Simulation summary

- PtAu$_2$Sn$_3$ (space group R$\bar{3}$c, #167): DFT (r2SCAN) Im ε$_{inter}$ at ħω = 3 eV 10, Im ε$_{inter}$ at ħω = 5 eV 4.6
- RuFeLa2As2O2 (space group P-4m2): DFT (r2SCAN) abs(C$_Q$) for As 11.4 MHz, highest As NQR frequency 5.75 MHz
- TlScSiS$_4$ (space group P2$_1$/m, #11): DFT (r2SCAN) E_above_hull 34 meV atom⁻¹, cohesion energy 4.46 eV per atom, ρ 4.08 g/cc, formation enthalpy with spin-orbit coupling -1.204 eV per atom
- MgPd$_5$Au$_2$ (space group Pbam, #55): DFT (r2SCAN) unscreened Drude plasma frequency ħω_p 4.29 eV, smallest principal value of unscreened ħω_p 4.12 eV, plasmonic quality factor −ε$_1$/ε$_2$ at 633 nm 0.45, solar absorptance at zero transmittance 34 %, visible light transmission (VLT) through a 10 nm film 27 %, spectral width of the indefinite-permittivity range 0.00 eV
- ReBr4 (space group C2/m): r²SCAN+rVV10 conduction-band density-of-states effective mass 7.8 m₀, CB effective density of states at 300 K 5.5e+20 cm⁻³, E(next same-spin CB) − E(lowest CB) 0.02 eV, hole effective mass m$_p$* 1.4 m₀, effective hole mass for density of states calculations 5.0 m₀, 300 K effective density of valence-band states N$_V$ 2.8e+20 cm⁻³
- ScCoBi (space group F$\bar{4}$3m, #216): DFT (r2SCAN) R(450 nm) 44 %, R(550 nm) 42 %, R(633 nm) 42 %, R(650 nm) 43 %
- C10H6Cl6CoN2 (space group P-4b2): r²SCAN+rVV10 average Co Bader charge 1.27 e, average C Bader charge 0.27 e, average N Bader charge -1.32 e, average H Bader charge 0.14 e, average Cl Bader charge -0.36 e
- Mn2AlC (space group P63/mmc): DFT (r2SCAN) average interband ε₂ between 800 and 2500 nm 29